Computed values

crystal & symmetry & method & remark & alloy formation energy referenced to the Fd$\bar{3}$m phases of silicon and carbon [meV per atom] \\
\hline
SiC$_3$ & P$\bar{4}$m2 & revPBE & doubtful: the cell and its end members may not have kept one structure & 401.1 \\